First-principles data

compound & space group & case & method & remark & result \\
\hline
BP (space group F-43m) doped with Te to 1.3×10²¹ cm⁻³ (3.12% substitution of P) & - & periodic dopants in the neutral charge state, lattice vectors of the r2SCAN-relaxed undoped host, spin-orbit effects omitted & HSE06 on r2SCAN geometries & not checked against measurements & dopant scattering potential for electrons (rms matrix element times cell volume, between states 0.69 Å⁻¹ apart and 0.04 eV from the band edge) 18 eV Å³ \\
m-zirconia & - & V$_{O}$-Ga$_{Zr}$ associate, charge +2, spin 1/2, on the O site with 3 Zr at a mean 2.09 Å, about C1 symmetry, nucleus: O with 3 Zr at 2.02 to 2.26 Å, 2.54 Å from the atom with the most spin & hybrid DFT (HSE06) & - & isotropic ¹⁷O hyperfine coupling a -18.5 MHz; axial ¹⁷O hyperfine coupling b (A∥ = a + 2b) -13.2 MHz; quadrupole coupling eQVzz/h of ¹⁷O -1.39 MHz; field-gradient asymmetry η 0.68; net spin on the atom (in its Voronoi cell) 0.075 electrons; net s spin on the atom (in its PAW sphere) 0.003 electrons \\
α-cristobalite SiO2(101) with 4.9 Si-CH3 per nm² & - & etch step (*O)3Si(CH3) + HF(g) + HF(g) → (*O)3SiF + CH4(g) + HF(g) (HF replacing CH3, with a second HF as the proton's relay), 1.63 nm² cell & RPBE//r2SCAN+rVV10 & not checked against measurements & co-adsorption energy of both molecules before reaction (negative if bound) -0.41 eV; reaction energy (from the separated reactants to the separated products) -1.65 eV; reaction energy (from the separated reactants to the adsorbed products, before desorption) -1.71 eV; desorption energy of both gaseous products 0.07 eV \\
the reaction CH3Cl* → CH3* + Cl* on Al-terminated NiAl(100) & - & - & rev-vdW-DF2 & this method missed its lab check & activation barrier from the adsorbed reactant 0.25 eV; energy of the transition state relative to the gas-phase reactant -0.24 eV \\
OH-terminated α-Al$_{2}$O$_{3}$(0001) with 15.3 bridging OH nm⁻² & - & band of the bend of OH bonded to two Al (the highest in wavenumber of 3 such; 5 modes per cell) at the reacting site before the step Ru(dmbd)(CO)3 → Ru(dmbd)(CO)2* + CO (dmbd = 2,3-dimethylbutadiene), in-plane cell area of 1.4 nm² & rev-vdW-DF2 & such values missed their lab check in r2SCAN+rVV10 & harmonic wavenumber (intensity-weighted mean) 929 cm-1 \\
dissociation of adsorbed HCOOH to adsorbed COOH and H on Rh(211) with 1.7 preadsorbed acetylacetonate ligands per nm² & - & 1.78 nm² cell, acac: acetylacetonate & harmonic transition-state theory on optB88-vdW//rev-vdW-DF2 & the same calculation in rev-vdW-DF2 missed its lab check on clean surfaces' barriers; any barrier to entering the layer is left out; no saddle, as the path falls straight to the products & log10 of the reaction probability per collision from the gas (300 °C, if the layer doesn't block it) 0.0 \\
($\bar{1}$11) face of bare monoclinic HfO$_{2}$ & - & ordered monolayer of the carboxylic acid C7H5F9O2 (R-COOH → RCOO* + H*, R = 1H,1H,2H,2H-perfluorohexyl, H* on a surface anion) & optB88-vdW on rev-vdW-DF2 geometries & not checked against measurements; a small difference, which magnifies errors & reaction energy per added molecule (on going from 2.29 to 3.44 per nm², negative if favourable) -2.5 eV \\
Pt on Zr's site in amorphous Ru50Zr50 & - & mean over sites & DFT (r2SCAN) & not checked against measurements; a learned potential made the glass; only 1 site gave a value; sites were chosen for an easy hop of the host's atom & binding energy to a neighbouring Zr vacancy (positive if they attract) 0.02 eV \\
Pd at the Σ7 (321)[-111] symmetric tilt grain boundary in bcc Mo & - & substituting for Mo 0.8 Å from the boundary plane, one solute atom per 0.93 nm² & DFT (r2SCAN) & this method missed its lab check & segregation energy from a substitutional site in bulk Mo (negative if bound) -0.81 eV \\
dissociative electron capture by SeCl(NiPr$_{2}$) in the gas phase giving SeCl + NiPr$_{2}$⁻ & - & - & ωB97M-V//ωB97X-D3(BJ) & not checked against measurements & thermochemical threshold energy at 0 K 1.55 eV \\
H atom transfer from adsorbed CH$_{2}$C to the Al-terminated Ni$_{2}$Al$_{3}$(10$\bar{1}$1) surface, leaving CHC* & - & - & rev-vdW-DF2 & this method missed its lab check & activation barrier from the adsorbed reactant 1.58 eV \\
amorphous In-Ga-Zn oxide (In:Ga:Zn = 3:2:1) & - & O atom (bonded to 2 In and 1 Ga at 1.85 to 2.24 Å), defect-free, quenched sample 4 & HSE06 on r2SCAN geometries & such values missed their lab check; a learned potential made the glass & quadrupole coupling C_Q of ¹⁷O 5.30 MHz \\
homogeneous gas-phase protolytic reaction between MoO(CH$_{3}$O)$_{2}$Cl$_{2}$ and CH$_{3}$OH producing MoO(CH$_{3}$O)$_{3}$Cl and HCl & - & - & PBE0-D3(BJ)//ωB97X-D3(BJ) & the same calculation in ωB97M-V missed its lab check on transition metals' reaction enthalpies & reaction enthalpy at 298 K 20.9 kJ/mol \\
gas-phase insertion TaH3Cp2 + SiF2 → TaH2(SiHF2)Cp2 & - & - & r2SCAN-D4//ωB97X-D3(BJ) & the same calculation in ωB97M-V missed its lab check on activation energies & activation enthalpy at 298 K (from separated reactants, singlet path) -35.8 kJ/mol \\
TiSi$_{2}$O$_{6}$ glass & - & one NH3 molecule, guest stationary in the most stable position of one cell, its centre 2.42 Å from the nearest atom of the empty glass, nearest guest–host pair H–O at 2.17 Å & r2SCAN+rVV10 & a learned potential made the glass; bonds of the glass change & harmonic wavenumber of the guest with the glass held still (7th highest mode) 660 cm-1; harmonic wavenumber of the guest with the glass held still (8th highest mode) 610 cm-1; harmonic wavenumber of the guest with the glass held still (9th highest mode) 350 cm-1; harmonic wavenumber of the guest with the glass held still (10th highest mode) 210 cm-1; harmonic wavenumber of the guest with the glass held still (11th highest mode) 150 cm-1; harmonic wavenumber of the guest with the glass held still (12th highest mode) 140 cm-1 \\
commensurately strained Al$_{0.25}$Ga$_{0.75}$N on (0001) GaN & - & N atom (bonded to 4 Ga at 1.94 to 1.97 Å; 5.1 Å from the defect's centre; 1.0 Å into the Al0.25Ga0.75N from the interface at the Ga face (0001) of GaN) at an N vacancy (charge +1; 6.1 Å into the Al0.25Ga0.75N from the interface at the Ga face (0001) of GaN) in a stack & HSE06 ΔSCF & atoms' shifts narrowly missed their lab check; one small model of the interface; the alloy is an ordered stand-in & core-level N 1s binding-energy shift (relative to the same atom without the defect) 0.35 eV \\
reaction Hf(MeCp)2(CH3)* → Hf(MeCp)2* + CH3* on Si-terminated HfSi(210) (axes b < c < a) & - & - & rev-vdW-DF2 & this method puts whole depositions too far uphill & reaction energy (each species adsorbed separately) 0.65 eV \\
Ir (iridium) & Fm$\bar{3}$m, No. 225 & foreign Mn atom on the (111) crystal face, unreconstructed vicinal (332), close-packed B-type steps (triangular microfacet), terrace width 12.5 Å, one Mn per 8.1 Å of step length, Mn adatom at an hcp terrace site & DFT (PBEsol) & - & height above the unrelaxed terrace 1.83 Å; shortest Mn-Ir distance 2.47 Å \\
Au adatom on Cu(110) & - & - & RPBE & the same calculation in r2SCAN+rVV10 missed its lab check on metal adatoms & adsorption energy from the free atom (negative if bound) -2.838 eV \\
bare tetragonal SrTiO3(001), SrO-ended & - & ordered monolayer of the carboxylic acid C9H18O2 (R-COOH → RCOO* + H*, R = octyl, H* on a surface anion), 3.3 molecules/nm², 1 per cell & BEEF-vdW on rev-vdW-DF2 geometries & not checked against measurements & reaction energy per molecule (from the uncoated surface and the gas, negative if favourable) -2.54 eV \\
added P atom in a-Ru$_{50}$Ti$_{50}$ & - & inserted into the largest voids, then relaxed, average over sites & RPBE on r2SCAN geometries & not checked against measurements; a learned potential made the glass; the glass settled further at some sites & solution energy (against bulk P) -1.87 eV; solution energy at the easiest hop's saddle (against bulk P) -0.98 eV \\
YAG (YAG) & Ia$\bar{3}$d, No. 230 & Au$_{Al}$, Wyckoff position 24d, coordinated by 4 O at an average distance of 1.77 Å & hybrid DFT (HSE06) & spin-orbit coupling matters here, and is left out; less sure for a partly filled d or f shell; the host's gap may be too narrow & transition level above valence band (+1/0) 1.45 eV; transition level below conduction band (+1/0) 4.84 eV; transition level above valence band (0/-1) 2.94 eV; transition level below conduction band (0/-1) 3.35 eV; transition level above valence band (-1/-2) 3.50 eV; transition level below conduction band (-1/-2) 2.79 eV \\
β-gallium oxide & - & Zr$_{Ga}$-Zn$_{Ga}$ associate, charge +1, spin 1/2, on the Ga site with 4 O at a mean 1.84 Å and the Ga site with 6 O at a mean 2.00 Å, about C1 symmetry, nucleus: Ga with 6 O at 1.92 to 2.06 Å, 2.02 Å from the atom with the most spin & PBEsol on HSE06 geometries & the isotropic part lacks core polarization & isotropic ⁶⁹Ga hyperfine coupling a -42.7 MHz; axial ⁶⁹Ga hyperfine coupling b (A∥ = a + 2b) -0.18 MHz \\
TaN & P-6m2 & free-standing 1.3 nm thick (0001) film, 9 atomic layers, both faces Ta-terminated, with 6.7 O atoms/nm² adsorbed in an ordered layer on the top face, 300 K, current along [1-100] & PBEsol on rescaled r2SCAN geometries & not checked against measurements; a slightly lower magnetic state may exist; for the clean film: functionals differ widely on its moments & ratio to the clean film's ballistic conductance (along the same crystal direction) 0.893 \\